First-principles data

1. orthorhombic Ni3Cu2Al5 (space group Cmmm): SG4 electronic density of states near the Fermi level (within about 0.2 eV) 0.261 states/eV per atom
2. tetragonal TiRu2Ni3Al4 (space group P4mm), (110) facet, film 8.4 angstroms in thickness: MS-B86bl (remark: doubtful) electronic density of states near the Fermi level (within about 0.2 eV) 0.549 states/eV per atom
3. hexagonal VRh3 (space group P6_3/mmc), (0001) facet, film 10.7 angstroms in thickness: GGA-PBEsol electronic density of states near the Fermi level (within about 0.2 eV) 1.097 states/eV per atom
4. orthorhombic Fe2Pt3 (space group Fdd2), (010) facet, film 6.5 angstroms in thickness: HSE06 hybrid DFT electronic density of states near the Fermi level (within about 0.2 eV) 0.454 states/eV per atom, electron spin polarization in an energy window around E_F -32.59 %, maximum local spin moment 3.568 μ_B
5. MnAl2 (space group Fddd), (010) surface, 7.9 Å film: r2SCAN meta-GGA electronic density of states near the Fermi level (within about 0.2 eV) 0.573 states/eV per atom, electron spin polarization in an energy window around E_F -36.02 %, maximum local spin moment 3.558 μ_B
6. hexagonal TaIrCo (space group P6_3/mmc), (10-10) facet, film 11.0 angstroms in thickness: HISS+SOC electronic density of states near the Fermi level (within about 0.2 eV) 0.321 states/eV per atom
7. orthorhombic Ir2Co4Pt (space group Imm2), (100) facet, film 3.9 angstroms in thickness: r2SCAN meta-GGA electronic density of states near the Fermi level (within about 0.2 eV) 0.881 states/eV per atom, electron spin polarization in an energy window around E_F -46.08 %, maximum local spin moment 2.210 μ_B
8. trigonal Y2CuAl3 (space group P3m1), (11-20) facet, film 6.6 angstroms in thickness: GGA-PBEsol electronic density of states near the Fermi level (within about 0.2 eV) 0.814 states/eV per atom
9. orthorhombic TiIn (space group Pmma), (110) facet, film 10.2 angstroms in thickness: HSE06 hybrid DFT electronic density of states near the Fermi level (within about 0.2 eV) 0.583 states/eV per atom
10. trigonal Hf3S2SeTe3 (space group P31m), two-dimensional structure, 2-layer stack: DFT-LDA electronic density of states near the Fermi level (within about 0.2 eV) 0.217 states/eV per atom
11. trigonal NiAuIn2 (space group P-3m1): r2SCAN+SOC electronic density of states near the Fermi level (within about 0.2 eV) 0.402 states/eV per atom, mean Fermi speed 8.714 10⁵ m/s
12. orthorhombic Pd3AuIn (space group Cmcm), (100) facet, film 4.6 angstroms in thickness: GGA-PBEsol (remark: doubtful) electronic density of states near the Fermi level (within about 0.2 eV) 0.845 states/eV per atom
13. NbRu3 (space group P63/mmc): rVV10 electronic density of states near the Fermi level (within about 0.2 eV) 1.345 states/eV per atom
14. orthorhombic CaPdIn2 (space group Cmcm), (001) facet, film 3.9 angstroms in thickness: GGA-PBEsol electronic density of states near the Fermi level (within about 0.2 eV) 1.163 states/eV per atom
15. monoclinic Sc2Cu2Zn3 (space group C2/m), (100) facet, film 8.3 angstroms in thickness: GGA-PBEsol electronic density of states near the Fermi level (within about 0.2 eV) 0.776 states/eV per atom
16. WMoGe2 (space group P-6m2), (11-20) surface, 11.1 Å film: r2SCAN meta-GGA electronic density of states near the Fermi level (within about 0.2 eV) 0.383 states/eV per atom
17. cubic Ta (space group Im-3m): r2SCAN meta-GGA electronic density of states near the Fermi level (within about 0.2 eV) 1.276 states/eV per atom, mean Fermi speed 6.140 10⁵ m/s
18. tetragonal BaPtGe3 (space group I4mm), (100) facet, film 4.6 angstroms in thickness: HSE06 hybrid DFT electronic density of states near the Fermi level (within about 0.2 eV) 0.523 states/eV per atom
19. orthorhombic BaAuGa2 (space group Cmcm): r2SCAN+SOC electronic density of states near the Fermi level (within about 0.2 eV) 0.428 states/eV per atom
20. cubic BaBi3 (space group Pm-3m), (311) facet, film 6.1 angstroms in thickness: HSE12s electronic density of states near the Fermi level (within about 0.2 eV) 0.335 states/eV per atom
21. V5Cr4 (space group I4/mmm), (110) surface, 6.1 Å film: mBEEF electronic density of states near the Fermi level (within about 0.2 eV) 1.157 states/eV per atom
22. La2Pd2Ge, (100)-cut slab, thickness: approx. 11 Å, indexing: ordered cell: SOGGA electronic density of states near the Fermi level (within about 0.2 eV) 0.534 states/eV per atom
23. cubic MgPtPdAl (space group F-43m), (110) facet, film 8.7 angstroms in thickness: mBEEF electronic density of states near the Fermi level (within about 0.2 eV) 0.359 states/eV per atom
24. CaZn2Al2 (space group P4/nmm), (110) surface, 6.2 Å film: r2SCAN+D3(BJ) (remark: doubtful) electronic density of states near the Fermi level (within about 0.2 eV) 0.477 states/eV per atom